Formula; Space group; Case; Method; Remark; Result
orthorhombic (Pca2_1) Hf0.5Zr0.5O2(001) ferroelectric capacitor with Mo(110) electrodes at zero bias; -; film 8 cation planes thick, ordered alloying, bcc Mo at the film's in-plane lattice constant, sharp monodomain, cubic fluorite reference for P, P oriented bottom to top, one H interstitial between cation planes 2 and 3 (bottom-up count), one per 79 Å², neutral supercell, planes counted from the interface at the tail of the polarization; r²SCAN+rVV10; not checked against measurements; "LDOS at E_F (cation plane 7) 0.0085 per eV per cation; LDOS at E_F (cation plane 8) 0.16 per eV per cation"
[VCl2(OH)2(H2O)2]- (solvent: water); -; spin-1 octahedral complex; ωB97M-V/SMD//B3LYP-D4 with 12 explicit outer waters; -; summed IAO partial charge of the outer waters -0.21 e
Re on Ta's site in amorphous Ta50C25N25; -; mean over sites; r²SCAN; a learned potential made the glass; "Bader effective charge of Re, positive for electron loss 0.40 e; Bader atomic volume of Re 16.6 Å^3; Re magmom 0 μB; shortest Re–X distance (X = any atom) 2.03 Å"
MoSi2; No. 139; cadmium diffusion via vacancies, substitutional on the Si site, paired with a Si vacancy, chemical potentials limited by the elemental phases or spontaneous vacancy formation, competing compounds neglected; PBEsol on r²SCAN geometries; "the same calculation in r2SCAN missed its lab check; may not be converged with the cell's size; diffusion in real samples may be far faster"; "activation energy for diffusion including vacancy formation in the molybdenum-rich limit 2.53 eV; activation energy for diffusion including vacancy formation in the silicon-rich limit 3.44 eV"
second intermediate in the aqueous cleavage of the Si-Si bond of SiH2(NH2)-SiH3 (a cluster model of silicon-rich nitride) by HF; -; "3 further explicit waters, etchant at 1 mol/L, associative path; at this point: adduct"; ωB97M-V/SMD//B3LYP-D4; -; "Wiberg bond order (WBO) of the silicon–silicon bond to the leaving group 0.84; IAO partial charge of the central Si 0.97 e; leaving-silicon IAO charge 0.22 e"
a shorted capacitor of tetragonal (P4mm) BaTiO3 (001) between Pd(001) electrodes; -; 17 cation planes thick, ending in BaO, fcc Pd strained to fit the film, abrupt single-domain model; self-consistent HSE06 on r²SCAN+rVV10 geometries; "not checked against measurements; a hybrid is unreliable in the metal"; out-of-plane internal field E_int in the film (positive if parallel to the polarization) -0.9 MV/cm
a free-standing (11-20) film of 9 cation layers cut from hexagonal (P-3m1) La2O3; -; indexed on a 3.9 × 3.9 × 6.1 Å cell, bare; r²SCAN on r²SCAN+rVV10 geometries; not checked against measurements; "surface energy per unit area (mean of both faces) 1.13 J m⁻²; relative energy vs. bulk hexagonal P-3m1 phase 323.0 meV per cation; magnitude of the vacuum-level step across the film 0.00 eV"
CH2C on Al-terminated Ni2Al3(10-11); -; -; rev-vdW-DF2; -; "minimum adsorbate–surface C–Al distance 2.01 Å; C-C bond length of the adsorbed species 1.52 Å; carbon–hydrogen bond length in the adsorbate 1.10 Å"
pristine monoclinic WO3(001) slab after swapping 0.9 O atoms per nm² for 2 Cl atoms each; -; removal of one surface atom as WO2Cl2(g), simulation cell with a 1.08 nm² cross-section parallel to the surface; rev-vdW-DF2//r²SCAN+rVV10; "not checked against measurements; an upper bound"; lowest-energy removal cost among the sites examined, any ligands taken off the surface 3.49 eV
bare Si(100) in the p(2×2) buckled-dimer reconstruction; -; "C atom (in C5H5; bonded to H and 2 C, and to Si of the surface; one of 2 alike) of the adsorbed product of the step MgCp2 → Mg(C5H5)* + C5H5*, coverage = 0.85/nm2"; r²SCAN on r²SCAN+rVV10 geometries; the product may have lower forms; ground-state QTAIM charge of C -0.43 e
orthorhombic antipolar ZrO2 (space group No. 61, Pbca) containing silver on 6.25% of its cation sites and charge-balancing oxygen vacancies on 4.69% of its O sites; -; zero external stress, random alloy modelled by one Zr30Ag2O61 SQS; GGA-PBEsol; not checked against measurements; energy relative to the m-phase 38.4 meV per formula unit
anatase TiO2; -; substitutional aluminum impurity at the titanium site (AlTi), total magnetic moment 1 μB for q = 0 and 0 μB for q = -1; DD-r²SCAN; "the same atoms are lower as another defect; the host also self-traps holes; from an extrapolated curve; such barriers missed their lab check, and real ones can be far lower"; "height of the crossing point above the initial-state minimum in the configuration coordinate diagram, hole capture at q = -1 0.01 eV; Marcus activation energy for hole capture by the defect in charge state -1 0.03 eV"
an extra Rh atom in amorphous Nb2O5; -; charge +2, Fermi level at mid-gap, mean over cells' lowest sites; PBEsol on r²SCAN geometries; "not checked against measurements; a learned potential made the glass"; "E_sol vs. bulk Rh 0.71 eV; incorporation energy relative to an isolated Rh atom -5.96 eV"
4H-SiC:Mn (P63mc, 1.56% of Si sites, [Mn] = 7.6×10²⁰ cm⁻³); -; periodic supercell, dopant charge state q = 0, k site next to 4 C, undoped r2SCAN cell parameters, site point group 3m, SOC not included; TASK on r²SCAN geometries; "not checked against measurements; another form is close in energy, and other methods may prefer it"; "mean energy of the second-lowest minority-spin Mn d level in the conduction band above the valence band edge 3.99 eV; lower edge of the second-lowest minority-spin Mn d band in the conduction band relative to the VBM 3.78 eV; upper edge of the second-lowest minority-spin Mn d level in the conduction band relative to the VBM 4.28 eV; occupation of the second-lowest resonant Mn d level in the conduction band, spin-minority channel 0.0 %; Mn projection of the second-lowest Mn d level in the minority-spin conduction band 41 %"
InF3(01-12) surface; -; "ligand transfer F* + AlCl(CH3)2 → CH3* + AlFCl(CH3), which hands CH3 to a top In atom (originally bonded to 6 F; already with 1 CH3 in place of as many F), simulation cell with a 1.17 nm² cross-section parallel to the surface"; r²SCAN+rVV10; -; "C-In separation at the saddle point (bond formed in the reaction) 2.68 Å; Al-F separation at the saddle point (bond formed in the reaction) 2.89 Å; Al-C separation at the saddle point (bond broken in the reaction) 1.99 Å; F-In distance at the transition state, a bond that the reaction breaks, shorter of two 2.07 Å; r‡(F-In), longer of two cleaved bonds 2.10 Å; lower bound on the imaginary frequency of the transition state 85 1/cm"
bilayer MoSSe along the AbA BcB → AbA CaC sliding path (bottom layer Se-Mo-S, top layer S-Mo-Se, read upward); -; vertical pressure P_z = 1 GPa, site labels in bottom-up order, uppercase anions; rev-vdW-DF2; not checked against measurements; "a (fixed at the monolayer value) 3.228 Å; change in electrostatic potential difference across the slab (vacuum above minus vacuum below) 183.9 mV; 2D ferroelectric polarization (half the magnitude of the out-of-plane dipole change per area on switching) 0.814 pC/m; 2D elastic tensor component C11 of one layer 126.2 N/m; 2D elastic tensor component C12 of one layer 28.2 N/m"
step HCOOH* + Cl* → HCOO* + HCl* on Mo(321) with a preadsorbed Cl coverage of 7.2 nm⁻²; -; 1.11 nm² of surface per periodic cell; rev-vdW-DF2; "this method missed its lab check on clean surfaces' barriers; the layer rearranges into a higher form than its reference, and a lower one may exist; the barrier may be too high, as the path starts above the reactants' lowest state"; E_act vs. separately adsorbed reactants 1.77 eV
luzonite Ga3AlAs4; P-43m; Au on Al's site, an ordered alloy; DD-RSH-CAM; -; "closest gold–arsenic distance, charge state 0 2.50 Å; displacement of Au from the lattice site in charge state 0 0.02 Å; closest gold–arsenic distance, charge state -2 2.50 Å; displacement of Au from the lattice site in charge state -2 0.01 Å"
MgZnO2; No. 26; substitutional arsenic impurity at the magnesium site (AsMg), ordered phase of the alloy; r²SCAN; -; "Bader charge on As for defect charge state q = +3 2.82 e; Bader charge on As for defect charge state q = +1 1.73 e"
amorphous multicomponent oxide with In, Ga and Zn cations in a mole ratio of 3:1:1; -; "In atom (neighbours O at 2.12, 2.14, 2.18, 2.20, 2.28 and 2.32 Å; nearest metal Zn at 3.31 Å), quenched structure 5, no defects"; HSE06 ΔSCF on r²SCAN geometries; "not checked against measurements; a learned potential made the glass"; In 3d core-level shift (CLS) from the mean In binding energy in the pristine film -0.19 eV
[BiBr(H2O)7]²⁺ complex in water; -; dodecahedral, S = 0; B3LYP-D4/C-PCM with no outer waters; -; "d(Bi–Br) 2.789 Å; r_min(Bi–O_water) 2.508 Å; longest Bi–OH2 bond length 2.676 Å"
LaF3(0001); -; reaction La* + 3 F* + 3 Hacnac(g) → La vacancy + La(acnac)3(g) + 3 HF(g) (acnac = 4-iminopent-2-en-2-olate) at a top La atom (originally bonded to 9 F), 1.33 nm² cell; RPBE//r²SCAN+rVV10; r2SCAN+rVV10 missed its lab check on which materials etch; overall reaction energy, normalized per atom removed 4.24 eV
p(2×2)-O/Ir(111) (0.25 ML, fcc hollow); -; "C atom (in C9H15Pt; bonded to H, 2 C and Pt, and to Ir of the surface) of the adsorbed product of the step Pt(MeCp)Me3 → C9H15Pt* + H* (Pt(MeCp)Me3 dissociates at a C-H bond of the ring's methyl), coverage = 0.98/nm2"; r²SCAN ΔSCF on r²SCAN+rVV10 geometries; "not checked against measurements; the product may have lower forms"; "core-level C 1s binding-energy shift (relative to C bonded to H, 2 C and Pt in gaseous Pt(MeCp)Me3, C-C 1.43 Å, C-Pt 2.33 Å, after adding the adsorbate-free surface's work function) 0.01 eV; initial-state part of the C 1s shift (relative to C bonded to H, 2 C and Pt in gaseous Pt(MeCp)Me3, C-C 1.43 Å, C-Pt 2.33 Å, after adding the adsorbate-free surface's work function) 2.04 eV; final-state (screening) part of the C 1s shift (relative to C bonded to H, 2 C and Pt in gaseous Pt(MeCp)Me3, C-C 1.43 Å, C-Pt 2.33 Å, after adding the adsorbate-free surface's work function) -2.03 eV"
OH-terminated amorphous SiO2 (4.1 OH nm⁻²); -; "Sn atom (in C6H18N3Sn; bonded to 3 N, and to O of the surface) of the adsorbed product of the step O-H* + Sn(NMe2)4 → O-Sn(NMe2)3* + HNMe2, coverage = 0.69/nm2"; PBEsol ΔSCF on r²SCAN+rVV10 geometries; "not checked against measurements; one small patch, and a learned potential made the glass; the surface is metastable, as it has a lower form; the product may have lower forms"; ΔE_B(Sn 3d5/2) relative to Sn bonded to 4 N in gas-phase TDMASn 1.08 eV
fluorinated monoclinic HfO2(001) with 7.6 × 10¹⁴ bridging F atoms/cm²; -; "C atom (bonded to 3 H and N; one of 4 alike) of intact adsorbed SiMe2(NMe2)2, coverage = 0.95/nm2"; HSE06 ΔSCF on r²SCAN+rVV10 geometries; "not checked against measurements; one of several forms of this termination; the surface is metastable, as it has a lower form"; C 1s binding energy shift relative to C bonded to 3 H and one N in gas-phase SiMe2(NMe2)2 0.29 eV
H loss from SiH3Cl* to form SiH2Cl* and H* on the Si-terminated (111) facet of C54-type TiSi2 already bearing 15.4 F adatoms per nm²; -; 1.36 nm² of surface per periodic cell; rev-vdW-DF2; "this method missed its lab check on clean surfaces' barriers; the layer has a lower arrangement that the search missed; the barrier may be too high, as the path starts above the reactants' lowest state; the surface itself rearranges; counts from the reactant's rearranged layer; the top may be too high, as its layer is in a higher form than the reactant's; may include a further rebuilding of the surface"; E_a,app (from the gas-phase reactant) 1.96 eV
bare Ru(0001); -; "N atom (in C2H6N; bonded to 2 C, and to 2 Ru of the surface) of the adsorbed product of the step Ta(NMe2)5 → Ta(NMe2)4* + NMe2*, coverage 0.99 per nm²"; PBEsol ΔSCF on r²SCAN+rVV10 geometries; "not checked against measurements; the product may have lower forms"; core-level N 1s binding-energy shift (relative to N bonded to 2 C and Ta in gaseous Ta(NMe2)5, a mean over 5 such atoms, after adding the adsorbate-free surface's work function) 0.92 eV
amorphous gallium zinc oxide with an atomic Ga:Zn ratio of 5:1; -; "O atom (of a hydroxyl; neighbours Ga at 1.89 Å (which has 4 O), Ga at 1.92 Å (4 O); H at 0.972 Å; 0.97 Å from the defect) at interstitial H (charge +1; as a hydroxyl; nearest metals Ga at 2.4 Å, Ga at 2.5 Å, Ga at 2.9 Å, Ga at 3.1 Å and Zn at 3.3 Å)"; r²SCAN; "not checked against measurements; a learned potential made the glass; without the cell's charged background, about 0.2 eV higher per unit of positive charge; with the core hole its sign may differ"; "initial-state contribution to the O 1s binding energy shift from the average over O atoms in the defect-free film 1.31 eV; initial-state O 1s core-level binding energy shift relative to the same atom in the defect-free structure 1.33 eV"
NH3-promoted aqueous-phase hydrolysis of the Si-N linkage in the Si(CH3)3-NHSiH3 cluster representing SiCN; -; microsolvated by 3 extra waters, 1 mol/L etchant, associative route; LC-ωPBE-D3(BJ)/SMD//B3LYP-D4; this method missed its lab check; "Gibbs free energy of association of the separated reactants into the reactant complex at 25 °C 27.8 kJ mol⁻¹; Gibbs free energy of the first transition state (Si-O bond formation) relative to the separated reactants at 25 °C 115.8 kJ mol⁻¹; Gibbs free energy of the intermediate (adduct) relative to the separated reactants at 25 °C 110.1 kJ mol⁻¹; product-complex free energy at 25 °C, referenced to the free reactants -6.1 kJ mol⁻¹"
Al2O3 on Al0.25Ga0.75N(0001); -; "N vacancy with added F (charge +2; 1.4 Å into the Al0.25Ga0.75N from the interface at the Ga face (0001) of Al0.25Ga0.75N; nearest its centre are F at 0.0 Å, Al at 1.9 Å and Ga at 2.3 Å) in a stack"; PBEsol on HSE06 geometries; "atoms' shifts narrowly missed their lab check; one small model of the interface; the glass has partly ordered"; "defect-induced initial-state ΔE_B(Al 2p) for one atom at a distance of 1.9 Å from the defect center 1.31 eV; defect-induced initial-state ΔE_B(Ga 2p) for one atom at a distance of 2.3 Å from the defect center 1.50 eV; defect-induced initial-state ΔE_B(Ga 2p) for one atom at a distance of 2.4 Å from the defect center 1.61 eV; defect-induced initial-state ΔE_B(Ga 2p) for one atom at a distance of 2.5 Å from the defect center 1.45 eV; defect-induced initial-state ΔE_B(O 1s) for one atom at a distance of 2.7 Å from the defect center 0.76 eV; defect-induced initial-state ΔE_B(O 1s) for one atom at a distance of 2.9 Å from the defect center 1.17 eV"
amorphous indium zinc oxide with an atomic In:Zn ratio of 1:3; -; "O atom (bonded to 4 Zn; 3.73 Å from the defect) at interstitial H (charge +1; as a hydroxyl; nearest metals Zn at 2.4 Å, Zn at 2.4 Å, Zn at 2.5 Å, Zn at 2.5 Å and In at 3.0 Å)"; r²SCAN; "such values missed their lab check; a learned potential made the glass; includes a lasting rearrangement of the glass; the sign means little, as η is near 1"; "¹⁷O NMR quadrupolar coupling parameter C_Q 2.53 MHz; electric-field-gradient (EFG) asymmetry η 0.98"
non-crystalline InGaZnO4 formed by cooling at 270 kelvin per picosecond; -; "Ga atom (bonded to 4 O; 2.99 Å from the defect) at an O vacancy (charge +2; the missing O was bonded to 1 In and 2 Ga; nearest metals Ga at 2.0 Å, In at 2.1 Å, In at 2.8 Å, Ga at 3.0 Å and Ga at 3.1 Å)"; LAK on r²SCAN geometries; "such values missed their lab check; a learned potential made the glass; the sign means little, as η is near 1"; ⁷¹Ga quadrupole coupling constant (C_Q) 18.5 MHz